DFT results

* 4L WS₂ (AbA/BcB/CbC/BcB), stacking listed bottom to top, anions in uppercase: LDA (remark: not checked against measurements) theoretical Eg 0.99 eV
* extra indium atom in a low-density model of amorphous SiO₂, in the +1 charge state, mean over the most stable site of each cell: r²SCAN (remark: this method missed its lab check; the glass is a bond-switching model) dNN of In 2.74 angstrom
* RuAl [Pm-3m], step along [010] on the Al-ended (100) surface, unreconstructed, one layer high, from the vicinal (301) surface with terraces 8.9 Å wide, second lowest-energy edge termination in PBEsol at midway chemical potentials, whose least coordinated atom is Al with 8 neighbours, with 0.5 fewer Al atoms per period than the crystal and its terraces would have, for the Ru atom with 10 neighbours within 3.09 Å: GGA-PBEsol z − z_bulk (z along the outward normal of the vicinal surface) -0.05 angstrom, average bond length change relative to bulk -1.4 %, centroid of the occupied d-projected DOS with respect to EF -1.95 eV
* a-Al₂O₃ (7.2 OH/nm²), reaction O-H* + HfI4 → O-HfI3* + HI, 1.11 nm² supercell: optB88-vdW//r2SCAN+rVV10 (remark: not checked against measurements; one patch of a glass that a learned potential made; other bonds change too; the slab has a lower form) reaction energy before product desorption, relative to the separated reactants -1.48 eV, overall energy change of reaction from isolated reactants to isolated products -0.94 eV, desorption energy of the gaseous by-product 0.54 eV
* quartz (SiO₂) [P3₂21], diffusion of oxygen-site nitrogen via oxygen vacancies, path: the lowest for long-range travel along one line, charge -1: HSE (remark: a rival form or path lies close; not checked against measurements) volume of migration, defined as +∂Em/∂p -10.4 Å3, biaxial strain sensitivity of the activation energy for migration, (001) plane, tension positive 88 meV/%, min. dE_m/dε over orientations (uniaxial stress ∥ [100], tensile ε > 0) -12 meV/%, maximum strain derivative of the migration barrier over orientations, uniaxial stress along [100] (tensile strain positive) 127 meV/%
* β-Si₃N₄(0001) surface with 6.0 OH/nm² and 6.0 NH/nm², ordered monolayer of the aminosilane C6H17NSi (O-H* + R-SiMe2(NMe2) → O-SiMe2R* + HNMe2, R = ethyl), 1-molecule cell, 2 molecules/nm²: BEEF-vdW on rev-vdW-DF2 geometries (remark: this kind of calculation missed its lab check; such changes were mostly too negative) work function change upon coating (vacuum level shift, no band bending) -1.11 eV
* the aqueous equilibrium [FeF(H2O)5]⁺ ⇌ [FeF(OH)(H2O)4] + H⁺: LC-ωPBE-D3(BJ)/SMD//B3LYP-D4 with no outer waters and a literature proton hydration energy (remark: the same calculation in ωB97M-V/SMD missed its lab check; the method's mean absolute error on like measurements is 4.1 log units) acidity constant pK_a at 25 °C 12.3
* ZrSiO4 [I41/amd], vacancy of O next to interstitial H, charge -1, C1 symmetry, local vibrational mode: the 2nd highest of 2: r²SCAN (remark: may lie within the host's longitudinal optical band) mode frequency (harmonic) 1120 cm-1, harmonic vibrational frequency with ¹⁸O substituted for ¹⁶O at an O site 2.21 Å from the defect H atom 1115 cm-1
* Ni2Al3 [P-3m1], Ti on Al's site, the 1a Al site: r²SCAN (remark: not checked against measurements) ΔEf relative to the most stable Ti site (Ni-rich limit set by E_f = 0 for a native defect) 0.20 eV, ΔEf relative to the most stable Ti site (Al-rich limit set by E_f = 0 for a native defect) 0.85 eV, E_f − E_f,min for Ti sites at mid-range chemical potentials 0.53 eV
* non-crystalline InGaZnO₄ formed by cooling at 270 kelvin per picosecond, O atom (bonded to 2 In and 1 Ga at 1.90 to 2.24 Å), pristine, quenched model 4: HSE06 on r2SCAN geometries (remark: such values missed their lab check; a learned potential made the glass) ¹⁷O C_Q 4.94 MHz
* wurtzite ZnO [P63mc], N on O's site, charge +2, spin 1/2, about Cs symmetry, nucleus: Zn with 4 O at 1.97 to 1.99 Å, 5.01 Å from the atom with the most spin, mean of 2 alike: HSE (remark: this charge is never the stable one; the isotropic part lacks core polarization) ⁶⁷Zn Fermi contact parameter a 0.96 MHz, ⁶⁷Zn anisotropic hyperfine constant b (A∥ = a + 2b) 0.16 MHz
* oxygen vacancy in amorphous Ga–Zn–O (Ga:Zn = 1:2), sample #2, 156 atoms: HSE (remark: a learned potential made the glass; not checked against measurements; the RPA puts such levels lower in energy; corrected for the glass's own relaxation) depth of the thermodynamic transition level ε(+2/0) below the CBM, using the most stable site for each charge -0.14 eV